Calculated properties

Within revPBE0, wurtz-stannite Li2CdGeO4 is found to have a computed largest spacing between adjacent energy levels near the Fermi level of 4.946 eV and a computed gap between the highest occupied and lowest unoccupied levels of 4.946 eV.
Within HSEsol, Sc4Ru2PdGa(11-20) (R-3m, no. 166) (d_slab = 11.4 Å) is found to have a density of electronic states g(E) within roughly 0.2 eV on either side of the Fermi level of 0.484 states/eV per atom.
Within SevenNet-l3i5 (machine-learned potential), Zn4STeSe2 (Pm) is found to have a G_Hill of 20.20 GPa, an E_Hill of 54.08 GPa, a maximum phonon frequency at Γ (simulation cell) of 284.1 1/cm, a ΔH_mix relative to Zn4STe3 (R3m) and Zn4SSe3 (R3m) of 10.78 meV atom⁻¹, a Poisson's ratio νH in the Hill approximation of 0.339 and a longitudinal wave speed cL in a polycrystal of 4.085 km/s.
A neutral gallium vacancy (V_Ga) (site 3 of 3) in Mg6InGa5 (C2/m, no. 12) (24-atom cell, chemical potentials of the pure elements) was studied in PET-OMat-S (machine-learned potential), where its formation energy equals 0.60 eV.
Within MGGAC, ordered In0.8Al0.2P(100) (I-4m2, no. 119) (d_slab = 8.2 Å) is found to have a conduction band minimum below the vacuum level of 4.01 eV.
AgAlSnSe4 (Imma, no. 74) was studied in DFT (r2SCAN), where its ΔHf equals -0.57 eV per atom.
Within DFT (r2SCAN), carbon-site oxygen (O_C) in ZrTaAlC (P63mc, no. 186) (doped with 12.5% oxygen) is found to have an a-axis lattice constant of 3.165 angstrom, a unit-cell parameter c of 14.31 angstrom, a mean dopant-site bond length (CN = 6) of 2.266 angstrom and a change in average atomic volume of -0.729 %.
ruthenium monoboride (Immm, no. 71) was studied in rMS-RPBEl, where its density of electronic states g(E) within roughly 0.4 eV on either side of the Fermi level equals 0.308 states/eV per atom.